Calculated properties

compound & system & theory & remark & result \\
\hline
amorphous InGaZnO4 of low density (4.75 g/cm³) & Ga atom (bonded to 4 O; 3.64 Å from the defect) at an O vacancy holding two H (charge 0; as two H on metals; the missing O was bonded to 1 Ga and 2 Zn; nearest metals Ga at 1.8 Å, Zn at 2.0 Å, Zn at 2.8 Å, In at 2.9 Å and Ga at 3.7 Å) & DFT-r2SCAN & such values missed their lab check; a learned potential made the glass & gallium-71 quadrupolar coupling C_Q -9.7 MHz; quadrupolar asymmetry parameter η$_Q$ 0.74 \\
In-Ga-Zn oxide (amorphous, 2:1:1 metal atomic ratio) & Ga atom (bonded to 4 O; to 5 O without the defect; 2.37 Å from the defect) at an O vacancy (charge 0; the missing O was bonded to 3 In and 1 Ga; nearest metals In at 1.5 Å, In at 1.9 Å, Ga at 2.4 Å, In at 2.8 Å and Zn at 3.2 Å) & HSE06 on r2SCAN geometries & such values missed their lab check; a learned potential made the glass; includes a lasting rearrangement of the glass & gallium-71 quadrupolar coupling C_Q 19.6 MHz \\
amorphous Ga2O3 & Ga atom (bonded to 5 O; 3.71 Å from the defect) at interstitial H (charge -1; as H on metal; nearest metals Ga at 1.5 Å, Ga at 3.0 Å, Ga at 3.1 Å, Ga at 3.1 Å and Ga at 3.2 Å) & DFT-r2SCAN & such values missed their lab check; a learned potential made the glass; usually not the lowest form at this charge & gallium-71 quadrupolar coupling C_Q 13.9 MHz; quadrupolar asymmetry parameter η$_Q$ 0.14 \\
a-GaZnO (Ga:Zn = 2:1) & Ga atom (bonded to 4 O at 1.79 to 1.91 Å), defect-free, quenched sample 1 & LAK on r2SCAN geometries & such values missed their lab check; a learned potential made the glass & gallium-71 quadrupolar coupling C_Q 23.5 MHz \\
In-Ga-Zn oxide (amorphous, 3:1:1 metal atomic ratio) & Ga atom (bonded to 4 O; 3.11 Å from the defect) at an O vacancy (charge +2; the missing O was bonded to 2 In and 2 Zn; nearest metals Zn at 2.2 Å, Zn at 2.7 Å, In at 2.9 Å, Ga at 3.1 Å and Ga at 3.1 Å) & DFT-r2SCAN & such values missed their lab check; a learned potential made the glass; the sign means little, as η is near 1 & gallium-71 quadrupolar coupling C_Q 15.5 MHz; quadrupolar asymmetry parameter η$_Q$ 0.90 \\
In-Ga-Zn oxide (amorphous, 1:4:1 metal atomic ratio) & Ga atom (bonded to 4 O; 3.23 Å from the defect) at interstitial H (charge -1; as H on metal; nearest metals Ga at 1.6 Å, Ga at 2.9 Å, Ga at 3.1 Å, In at 3.2 Å and In at 3.2 Å) & HSE06 on r2SCAN geometries & such values missed their lab check; a learned potential made the glass; usually not the lowest form at this charge; includes a lasting rearrangement of the glass; the sign means little, as η is near 1 & gallium-71 quadrupolar coupling C_Q -12.4 MHz \\
In-Ga-Zn oxide (amorphous, 1:3:2 metal atomic ratio) & Ga atom (bonded to 5 O; 3.73 Å from the defect) at an O vacancy holding one H (charge +1; as H on metal; the missing O was bonded to 2 In, 1 Ga and 1 Zn; nearest metals In at 2.1 Å, In at 2.2 Å, Ga at 2.2 Å, Zn at 2.6 Å and Zn at 3.6 Å) & HSE06 on r2SCAN geometries & such values missed their lab check; a learned potential made the glass & gallium-71 quadrupolar coupling C_Q 17.4 MHz \\